## barium rhodium silicide (BaRh<sub>5</sub>Si<sub>3</sub>) (space group No. 63)
r2SCAN meta-GGA results
volume-normalized absorption cross section of a small nanosphere in water (400–700 nm): 18 μm²/μm³
volume-normalized absorption cross section of a small nanosphere in water (700–1350 nm): 5.6 μm²/μm³

## AuZn<sub>2</sub>Ga<sub>8</sub> intermetallic (space group No. 12)
r2SCAN meta-GGA results
ε<sub>1</sub> at 633 nm: -24
optical dielectric constant (imaginary part, 633 nm): 34

## scandium rhodium beryllium boride (Sc<sub>2</sub>Rh<sub>5</sub>BeB<sub>2</sub>) (space group No. 127)
r2SCAN meta-GGA results
colour parameter L*: 75
a* coordinate in CIELAB color space: -1
b* coordinate in CIELAB colour space: 2
C*: 3

## zirconium copper arsenide (Zr<sub>2</sub>CuAs<sub>3</sub>) (space group No. 115)
r2SCAN meta-GGA results
ε<sub>1</sub> at 633 nm: 1.4
optical dielectric constant (imaginary part, 633 nm): 18

## SrNiPd2Ga4 (space group R-3m)
r2SCAN meta-GGA results
formation energy per atom: -0.55 eV/atom

## Sr<sub>5</sub>In<sub>5</sub>Sn intermetallic (space group No. 187)
r2SCAN meta-GGA results
reflectance at a wavelength of 450 nm: 54 %
reflectance at a wavelength of 550 nm: 59 %
reflectance at a wavelength of 633 nm: 57 %
reflectance at a wavelength of 650 nm: 57 %

## Y<sub>2</sub>MgPd<sub>5</sub>Zn<sub>2</sub> intermetallic (space group No. 127)
r2SCAN meta-GGA results
electric field gradient V<sub>zz</sub> at Zn: -3.87 ×10²¹ V/m²
asymmetry parameter of the electric field gradient at Zn: 0.17
modulus of the zinc nuclear quadrupole coupling e²Qq/h: 11.4 MHz
maximum zinc nuclear quadrupole resonance (NQR) frequency: 3.40 MHz

## V<sub>13</sub>Mo<sub>3</sub> intermetallic (space group No. 38)
r2SCAN meta-GGA results
Im ε<sub>inter</sub> at ħω = 0.5 eV: 71
Im ε<sub>inter</sub> at ħω = 0.75 eV: 30
Im ε<sub>inter</sub> at ħω = 1 eV: 23
Im ε<sub>inter</sub> at ħω = 1.25 eV: 23
Im ε<sub>inter</sub> at ħω = 1.5 eV: 24
Im ε<sub>inter</sub> at ħω = 2 eV: 25

## Zn<sub>4</sub>Al<sub>5</sub> intermetallic (space group No. 139)
r2SCAN meta-GGA results
formation energy per atom: 0.04 eV/atom

## LaInGeS4 (space group P21)
r2SCAN+rVV10 shifted to the HSE06 gap results
computed absorption onset relative to the band gap: 0.48 eV
lowest photon energy with direct absorption coefficient α<sub>dir</sub> ≥ 10 μm⁻¹: 2.96 eV
linear absorption coefficient (direct transitions, 589 nm): 0.00 per μm
ideal solar cell efficiency for a 0.5 μm thick absorber with direct absorption only: 9.1 %

## MgNiRh<sub>4</sub>Ga<sub>2</sub> intermetallic (space group No. 123)
r2SCAN meta-GGA results
modulus of rigidity (G): 98.9 GPa
Young's modulus: 254 GPa
ν: 0.28
ρ: 9.81 g/cm3
bulk modulus B: 196 GPa
universal elastic anisotropy (A<sub>U</sub>): 0.20

## Bi<sub>2</sub>OSSr<sub>5</sub> (space group No. 123)
r2SCAN+rVV10 results
electron DOS mass m<sub>de</sub>: 0.34 m_0
effective density of states in the conduction band at 300 K: 5e+18 cm⁻³
gap to the next-higher conduction band: 0.06 eV
hole effective mass: 0.30 m_0
density-of-states mass m<sub>d</sub>* for holes: 0.80 m_0
effective density of states for holes at T = 300 K: 1.8e+19 cm⁻³

## NiSeO<sub>3</sub>·2H<sub>2</sub>O (space group No. 14)
r2SCAN+U results
ΔE to next VB (same spin): 0.00 eV

## sodium uranium oxide (NaU<sub>3</sub>O<sub>8</sub>) (space group No. 189)
r2SCAN+U results
electron DOS mass m<sub>de</sub>: 5.4 m_0
effective density of states in the conduction band at 300 K: 3.2e+20 cm⁻³
energy difference from the first conduction band to the next with the same spin: 0.06 eV
hole effective mass: 11 m_0
density-of-states mass m<sub>d</sub>* for holes: 12 m_0
effective density of states for holes at T = 300 K: 1e+21 cm⁻³

## BF<sub>6</sub>InV (space group No. 1)
r2SCAN+U+rVV10 results
magnetic moment on the vanadium atom: 2.18 μ_B

## iron zinc germanide (FeZnGe) (space group No. 47)
r2SCAN meta-GGA results
bulk modulus B<sub>0</sub>: 94 GPa

## Cm<sub>4</sub>VO<sub>4</sub>Se<sub>4</sub> (space group No. 12)
HSE06 hybrid DFT results
computed direct band gap: 1.84 eV
computed SOC-corrected band gap: 1.74 eV

## ZrTiCo2 (space group Fm-3m)
r2SCAN meta-GGA results
unscreened Drude ħω_p: 4.60 eV
first (lowest) plasmon energy: 15.31 eV
solar absorptance of an opaque sample: 48 %
visible light transmission (VLT) through a 10 nm film: 23 %
mean imaginary part of the interband dielectric function from 800 to 2500 nm: 17

## LaYS2 (space group R3m)
r2SCAN meta-GGA results
electric field gradient V<sub>zz</sub> at La: -3.50 ×10²¹ V/m²
asymmetry parameter of the electric field gradient at La: 0.00
modulus of the lanthanum nuclear quadrupole coupling e²Qq/h: 17.5 MHz
maximum lanthanum nuclear quadrupole resonance (NQR) frequency: 3.74 MHz
electric field gradient V<sub>zz</sub> at Y: -0.66 ×10²¹ V/m²
asymmetry parameter of the electric field gradient at Y: 0.00

## Ti5Si4 (space group P41212)
r2SCAN meta-GGA results
second-order elastic constant C<sub>11</sub>: 292 GPa
second-order elastic constant C<sub>12</sub>: 87.2 GPa
second-order elastic constant C<sub>13</sub>: 74.5 GPa
second-order elastic constant C<sub>33</sub>: 301 GPa
second-order elastic constant C<sub>44</sub>: 90.6 GPa
second-order elastic constant C<sub>66</sub>: 115 GPa

## strontium neodymium protactinium sulfide (Sr<sub>2</sub>NdPaS<sub>6</sub>) (space group No. 14)
r2SCAN+rVV10 shifted to the HSE06 gap results
remark: 4f levels left out
lowest photon energy with direct absorption coefficient α<sub>dir</sub> ≥ 1 μm⁻¹: 3.33 eV
computed absorption onset relative to the band gap: 0.17 eV
lowest photon energy with direct absorption coefficient α<sub>dir</sub> ≥ 10 μm⁻¹: 3.47 eV
linear absorption coefficient (direct transitions, 589 nm): 0.00 per μm
ideal solar cell efficiency for a 0.5 μm thick absorber with direct absorption only: 2.2 %

## chromium manganese tin nitride (CrMn<sub>6</sub>SnN<sub>2</sub>) (space group No. 123)
r2SCAN meta-GGA results
Im ε<sub>inter</sub> at ħω = 3 eV: 12
Im ε<sub>inter</sub> at ħω = 5 eV: 8.7

## chromium vanadium oxide (CrVO<sub>3</sub>) (space group No. 1)
HSE06 hybrid DFT results
computed direct band gap: 2.58 eV

## palladium vanadium telluride (PdV<sub>2</sub>Te<sub>4</sub>) (space group No. 141)
HSE06 hybrid DFT results
computed band gap: 0.00 eV